First-principles data

According to transition-state theory with Eckart tunneling on ωB97M-V//ωB97X-D3(BJ), BBr3 + CH3SH → BBr2SCH3 + HBr (gas-phase protonolysis) (remark: this method missed its lab check on rates) has a common logarithm of the high-pressure limiting rate coefficient in cm³ molecule⁻¹ s⁻¹ at 100 °C of -21.2, a common logarithm of the high-pressure limiting rate coefficient in cm³ molecule⁻¹ s⁻¹ at 200 °C of -19.7, a common logarithm of the high-pressure limiting rate coefficient in cm³ molecule⁻¹ s⁻¹ at 300 °C of -18.7 and a common logarithm of the high-pressure limiting rate coefficient in cm³ molecule⁻¹ s⁻¹ at 400 °C of -18.0.
At the optB88-vdW//rev-vdW-DF2 level, N2O adsorbed on Cl-precovered Ir(111) with 7.8 Cl atoms per nm² (surface cell area 1.03 nm²) (remark: the search may have missed a lower arrangement of the layer; a rough estimate, and no saddle) shows an energy cost of forcing the molecule through the layer, with respect to the gas of 0.09 eV.
At the PBEsol on r2SCAN+rVV10 geometries level, a substrate-free HfO2 film 3 cation layers thick, cut parallel to the (101) plane of the tetragonal P42/nmc crystal (reference cell for hkl: 3.6 × 3.6 × 5.2 Å, adsorbate loading per face: 4 H2O per 45 Å²) (remark: the same calculation in r2SCAN+rVV10 missed its lab check; the bare film is only metastable; it may have no barrier to the lower form; only metastable) shows a binding energy per adsorbed H2O relative to the pristine film (negative for favorable binding) of -1.103 eV.
At the RPBE//r2SCAN+rVV10 level, the removal of one surface atom as Al(g) on bare Al(100) following iodine adsorption, 0.8 × 10¹⁴ cm⁻² I added (1.27 nm² surface cell) (remark: not checked against measurements; an upper bound) shows a lowest removal energy found among the sites, with any ligands supplied by the surface of 3.27 eV.
At the r2SCAN level, C_Ge-H_i in Ge (at the measured lattice, charge 0, C3v symmetry, local vibrational mode: the 3rd highest of 4, 2-fold degenerate) shows a harmonic vibrational wavenumber of 540 1/cm, a harmonic vibrational frequency (64-site supercell, single k-point) of 544 1/cm, a wavenumber ν̃ in the harmonic approximation for ²H on the defect's H site of 515 1/cm and a harmonic LVM frequency (defect carbon as ¹³C instead of ¹²C) of 522 1/cm.
At the r2SCAN level, an In atom (bonded to 6 O; 3.87 Å from the defect) at an O vacancy with one H 2.9 Å away (charge -1; as H on metal; the missing O was bonded to 1 In and 2 Ga; the metals nearest to the vacant site are Ga at 1.4 Å, Ga at 1.6 Å, In at 2.2 Å, Ga at 2.8 Å and Ga at 3.5 Å) in amorphous In-Ga-Zn oxide (In:Ga:Zn = 2:3:1) (remark: not checked against measurements; a learned potential made the glass; metals trap two of the electrons, and in HSE06 such forms are almost never as stable as charge +1; without the cell's charged background, about 0.2 eV higher per unit of positive charge; with the core hole its sign may differ) shows an initial-state chemical shift of the In 1s binding energy from its mean in the defect-free film of -0.01 eV and an initial-state In 1s core-level shift (CLS) from the same atom's binding energy in the pristine structure of 0.03 eV.
At the r2SCAN+rVV10 level, the band of the symmetric Sn-Cl stretch of Cl bonded to Sn (mixed with the motion of the slab's own bonds; 2 modes per cell) at the reacting site after the step SnCl4(g) → SnCl3* + Cl* (at two bonded surface atoms (bare Si and bare Si)) on otherwise H-passivated (110) surface of Si (cell area 1.3 nm²) (remark: the product may have lower forms) shows an avg. bond length (stretching bonds) of 2.344 angstrom and a Cartesian harmonic force constant k coupling the two atoms along their bond of 11.5 eV/Å².
At the rev-vdW-DF2 level, an ordered monolayer of the thiol C6HF5S (R-SH → RS* + H*, R = pentafluorophenyl, H* on a surface anion) on clean rutile TiO2(110) (grafting density 2.09 molecules/nm², 2 per simulation cell) (remark: this kind of calculation missed its lab check; sensitive to the slab's thickness; such changes were mostly too negative) shows a Φ_coated − Φ_uncoated (step in E_vac at zero band bending) of 0.01 eV.
According to HSE06 on r2SCAN geometries, a Zn atom (bonded to 4 O; 3.33 Å from the defect) at an O vacancy holding one H (charge +1; as H on metal; the missing O was bonded to 3 Ga; nearest metals Ga at 1.8 Å, Ga at 1.9 Å, Ga at 2.9 Å, Ga at 3.5 Å and Zn at 3.5 Å) in amorphous gallium zinc oxide with an atomic Ga:Zn ratio of 2:1 (remark: such values missed their lab check; a learned potential made the glass) has a nuclear quadrupole coupling constant C_Q of ⁶⁷Zn of 23.7 MHz.
According to r2SCAN, W substituting for Cu in amorphous Cu50Zr50 (avg. over sites) (remark: not checked against measurements; a learned potential made the glass) has a substitutional formation energy referenced to bulk W and bulk Cu of 1.26 eV.
According to r2SCAN+rVV10, the etch step (*O)3Si(NH2) + HF(g) → (*O)2SiF(NH2) + *OH (HF breaking the Si-O back bond, with a neighbouring group of the surface as the proton's relay) on α-SiO2 (cristobalite) (101) functionalized with 4.9 NH2 groups per nm² (1.63 nm² surface cell) (remark: the surface is metastable, as it has a lower form) has a product Si-F bond length (new bond) of 1.60 angstrom, a product N-H bond length (new bond) of 1.01 angstrom and a product O-H bond length (new bond) of 0.97 angstrom.
At the HSE06 ΔSCF level, a Si atom (bonded to 3 Si at 2.34 to 2.40 Å and 1 Al at 2.38 Å; bonded to the added Al; 1.7 Å into the Si from the Si/SiO2 interface at the channel's upper face) at a Si dangling bond (backed by two Si and one O) with Al in place of the Si (charge 0; 0.7 Å into the Si from the Si/SiO2 interface at the channel's upper face) in a stack of HfO2/SiO2/Si(001) (remark: atoms' shifts narrowly missed their lab check; one small model of the interface; the frozen core made Si's shifts 12% too large in test molecules) shows a Si 2p XPS chemical shift from the mean binding energy inside the defect-free silicon of -0.39 eV.
At the r2SCAN+rVV10 level, wurtzite-structure Zn0.67Mg0.33O with 4.17% cation-site occupancy by germanium and 4.17% charge-compensating metal-site vacancies (zero stress, one Zn28Mg16Ge2O48 special quasirandom structure (SQS)) (remark: not checked against measurements) shows an electromechanical coupling coefficient k_t² of 17.7 %.
According to HSE06, Hf_Al-La_Al in sapphire (Al2O3) (charge +2, spin 1/2, about C1 symmetry, nucleus: La with 11 O at 2.13 to 3.06 Å, part of the defect, 4.13 Å from the atom with the most spin) (remark: the isotropic part lacks core polarization) has a lanthanum-139 principal hyperfine constant closest to zero of -2.70 MHz, an intermediate-magnitude principal value of the ¹³⁹La hyperfine tensor of -3.31 MHz and a ¹³⁹La A-tensor principal component (largest in magnitude) of 141 MHz.
According to r2SCAN+rVV10//rev-vdW-DF2, the formation of CH3N(CH2)NH2* and H* from (CH3)2NNH2* on the Mo(110) slab with Cp preadsorbed at a surface density of 2.3 nm⁻² (surface cell area 1.75 nm²) (remark: the same calculation in rev-vdW-DF2 missed its lab check on clean surfaces' barriers) has an activation barrier relative to the adsorbed reactant of 0.37 eV.
At the r2SCAN+rVV10 level, La,Ta-codoped polar orthorhombic HfO2 (Pca2₁) with 6.25% La and 6.25% Ta on the cation sites ((001)-oriented film at -2% epitaxial strain, biaxial, one Hf28La2Ta2O64 special quasirandom structure, uniform switching through the t-phase) shows an average displacement of the anions with respect to the cations of 0.584 angstrom and an average effective charge carried by an anion during switching of -2.03 e.